First-principles data

Q: What does r2SCAN meta-GGA give for the 197Au Mössbauer resonance in SrAgAu₂Ga₂ (space group P3̄m1)?
A: The electric quadrupole splitting at the gold nucleus is 1.05 mm/s, the electric field gradient Vzz at Au is 9.91 ×10²¹ V/m² and the electric field gradient asymmetry η at the gold nucleus is 0.00.

Q: What does r2SCAN meta-GGA give for TiAuGa₂ (space group P4/mmm)?
A: The electric field gradient Vzz at Au is 18.5 ×10²¹ V/m² and the electric field gradient asymmetry η at the gold nucleus is 0.00.

Task: estimate the r2SCAN+rVV10 result for Cs₆I₅ (space group C2/m).
Answer: electron effective mass at 8° from the a axis 1.2 mₑ, electron effective mass along a direction 8° from the reciprocal axis c* 2.3 mₑ and electron effective mass along the b axis 2.8 mₑ

Q: What does HSE06 with spin–orbit coupling give for holes in Lu2Ti2O7 (space group C2/m)?
A: The thermopower at 900 K for a doping level of 1e+18 cm⁻³ is 826 uV/K, the thermopower at 900 K for a doping level of 1e+19 cm⁻³ is 628 uV/K, the thermopower at 900 K for a doping level of 1e+20 cm⁻³ is 430 uV/K and the thermopower at 900 K for a doping level of 1e+21 cm⁻³ is 237 uV/K.

Task: estimate the r2SCAN with spin–orbit coupling result for VAu₅ (space group Cmmm).
Answer: orbital moment per V atom for M ∥ [1 −0.52 0] 0.016 μ_B and orbital moment per V atom (M ∥ c) 0.044 μ_B

Q: What does r2SCAN meta-GGA give for the 197Au Mössbauer spectrum of SrFeAuP (space group P4/nmm)?
A: The electric quadrupole splitting at the gold nucleus is 4.53 mm/s, the electric field gradient Vzz at Au is 42.7 ×10²¹ V/m² and the electric field gradient asymmetry η at the gold nucleus is 0.07.

Q: What does r2SCAN meta-GGA give for the 197Au Mössbauer resonance in Ag₄Au (space group C2/m)?
A: The electric quadrupole splitting at the gold nucleus is -0.59 mm/s, the electric field gradient Vzz at Au is -5.53 ×10²¹ V/m² and the electric field gradient asymmetry η at the gold nucleus is 0.09.

Task: estimate the HSE06 with spin–orbit coupling result for holes in barium selenate (space group Pnma) (remark: The holes are so heavy that they may hop rather than move in bands, which the calculation assumes).
Answer: peak relaxation-time-normalized power factor at 900 K 14 ×10¹⁰ W/(m K² s)

Q: What does r2SCAN meta-GGA give for Zr₃Ni₂PtAl₃ (space group P6̄2m)?
A: The electric field gradient Vzz at Pt is -10.6 ×10²¹ V/m² and the electric field gradient asymmetry η at the platinum nucleus is 0.00.

Task: estimate the r2SCAN meta-GGA result for potassium hexafluoroplatinate(V) (space group R3̄).
Answer: spin stiffness D 240 meV Å² and A_exch 0.84 pJ/m

Task: estimate the r2SCAN0 result for half-Heusler titanium cobalt antimonide.
Answer: formation energy per atom -0.54 eV atom⁻¹

Task: estimate the r2SCAN meta-GGA result for Sr2TiTaO6 (space group P4/mmm).
Answer: Néel transition temperature 219 K

Task: estimate the r2SCAN with spin–orbit coupling result for Sr₂Ni₁₅Zn₂ (space group R3̄m).
Answer: anisotropy constant K 2.03 MJ/m³, E_MAE 0.21 meV per magnetic atom, anisotropy field 15 T, magnetic hardness parameter 4.69 and theoretical maximum energy product 23 kJ/m³

Task: estimate the r2SCAN meta-GGA result for Y₅Mg (space group C2/m).
Answer: electric field gradient Vzz at Mg 0.38 ×10²¹ V/m², electric field gradient asymmetry η at the magnesium nucleus 0.06, absolute value of the nuclear quadrupole coupling constant of magnesium 1.80 MHz and highest zero-field quadrupole resonance frequency of the Mg nuclei 0.541 MHz

Q: What does r2SCAN with spin–orbit coupling give for Fe₄Pd₁₅Pt (space group P4/mmm)?
A: The orbital moment per Pt atom (M ∥ c) is 0.093 μ_B and the μ_orb of Pt (spins ∥ [110]) is 0.106 μ_B.

Task: estimate the G₀W₀@HSE06 result for osmium ditelluride (space group Pa3̄) (at the HSE06 geometry).
Answer: computed smallest direct gap 0.62 eV

Q: What does r2SCAN meta-GGA give for Y₂Ru₄IrB₄ (space group Fmmm)?
A: The electric field gradient asymmetry η at the boron nucleus is 0.37.

Task: estimate the r2SCAN meta-GGA result for Sc₃Mg₃PtAu₂ (space group P6̄2m).
Answer: electric field gradient Vzz at Pt 7.40 ×10²¹ V/m², electric field gradient asymmetry η at the platinum nucleus 0.00, electric field gradient Vzz at Au -2.91 ×10²¹ V/m² and electric field gradient asymmetry η at the gold nucleus 0.00

Q: What does r2SCAN+rVV10 give for Cs₃AuBrF (space group P2₁/m)?
A: The electric field gradient Vzz at Au is -2.42 ×10²¹ V/m², the electric field gradient asymmetry η at the gold nucleus is 0.14, the absolute value of the nuclear quadrupole coupling constant of gold is 31.9 MHz and the highest zero-field quadrupole resonance frequency of the Au nuclei is 16.0 MHz.

Q: What does HSE06 with spin–orbit coupling give for holes in MgZn₄Se₅ (space group P3m1)?
A: The thermopower at 300 K for a doping level of 1e+18 cm⁻³ is 422 uV/K, the thermopower at 300 K for a doping level of 1e+19 cm⁻³ is 238 uV/K, the thermopower at 300 K for a doping level of 1e+20 cm⁻³ is 130 uV/K and the thermopower at 300 K for a doping level of 1e+21 cm⁻³ is 40 uV/K.

Q: What does r2SCAN meta-GGA give for VCr3 (space group Cmcm) (remark: may be wrong, to judge by measurements)?
A: The magnetic ordering (Curie) temperature is 2600 K, the mean-field transition temperature TMF is 3660 K, the asymptotic Curie temperature is -6170 K, the bandwidth of spin-wave excitations is 850 meV, the spin stiffness D is 11200 meV Å² and the A_exch is 49 pJ/m.

Task: estimate the r2SCAN meta-GGA result for the fluorine-fluorine pair (F_O–F_O) in zircon (ZrSiO₄).
Answer: metastable (+2/+1) charge transition level above the VBM 4.50 eV

Q: What does HSE06 hybrid DFT give for interstitial H in rhombohedral LaAlO3 (space group R-3c) (remark: shallow levels aren't counted)?
A: The q_max (most positive stable charge) is 1 e and the lowest stable net charge is -1 e.

Task: estimate the r2SCAN meta-GGA result for the 193Ir Mössbauer resonance in Mg₂IrGe₂ (space group C2/m).
Answer: electric quadrupole splitting at the iridium nucleus -2.45 mm/s, electric field gradient Vzz at Ir -15.3 ×10²¹ V/m² and electric field gradient asymmetry η at the iridium nucleus 0.50